DFT results

Within r2SCAN meta-GGA, a nitrogen–rhenium defect pair (N_S–Re_Mo) in 2H-MoS2 (space group P6_3/mmc, #194) (2H polytype, at the measured lattice, charge 0, Cs symmetry, local vibrational mode: the 3rd highest of 4) is found to have a Δω_harm (¹⁴N → ¹⁵N at the defect N) of -17.1 1/cm.
An aluminum–nitrogen defect pair (Al_Si–N_Si) in diamond cubic Si (space group Fd-3m, #227) (net spin 0 μB at charge 0 and 1 μB at charge -1) was studied in DD-r2SCAN (remark: such values missed their lab check), where its reorganisation energy λ for q = 0, starting at the q = -1 equilibrium geometry equals 0.68 eV, its SHR in charge state 0, from the geometry of charge state -1 equals 16, its effective phonon energy ħΩ in charge state 0, along the 0/-1 configuration coordinate equals 42 meV, its reorganisation energy λ for q = -1, starting at the q = 0 equilibrium geometry equals 0.23 eV, its SHR in charge state -1, from the geometry of charge state 0 equals 11 and its effective phonon energy ħΩ in charge state -1, along the 0/-1 configuration coordinate equals 20 meV.
Within r2SCAN with half a core hole, an O atom (neighbours Zn at 1.96 Å (which has 4 O), In at 2.11 Å (5 O), In at 2.17 Å (4 O), In at 2.37 Å (6 O); 2.52 Å from the defect) at an O vacancy (charge +2; the missing O was bonded to 4 In; nearest metals In at 2.2 Å, In at 2.3 Å, In at 2.4 Å, In at 2.8 Å and Zn at 3.2 Å) in In-Zn-O in the amorphous phase (In:Zn at. ratio 1:1) (remark: such values missed their lab check; a learned potential made the glass) is found to have a shift in the O K-edge absorption threshold with respect to the same atom without the defect of 0.48 eV and an E_centroid(with defect) − E_centroid(without defect) for the same atom's O K-edge absorption of -0.34 eV.
Within r2SCAN+rVV10, the reaction Al(N2H4)* + N2H4(g) → Al(N2H4)2* at a top Al atom (originally bonded to 3 F and 3 O) on fluorinated (0001)-oriented alpha-phase Al2O3, fluorine areal density 10.2×10¹⁴ cm⁻² (in a rebuilt form of the surface, 1.37 nm² cell) (remark: not checked against measurements; a state may be metastable; the surface has many rebuilt forms, and lower ones may exist) is found to have a ligand uptake energy (negative = exothermic) of -1.59 eV.